[r2SCAN+rVV10] (001)-oriented Bi3 P1 S3 surface (P21/m), top layer S, then Bi2P: surface formation energy = 0.36 J/m²
[r²SCAN] La2Ti2O7 (P21), (001) surface, ending in O over O, La, O, O and La: surface formation energy = 0.68 J/m²
[r2SCAN+rVV10] (101)-oriented F1 Sb3 Sr5 surface (I4/mcm), top layer half a layer of Sr, then Sb: surface formation energy = 0.70 J/m²
[r²SCAN] SrNi2As2 (I4/mmm), (103) surface, ending in Ni over As: surface formation energy = 0.61 J/m²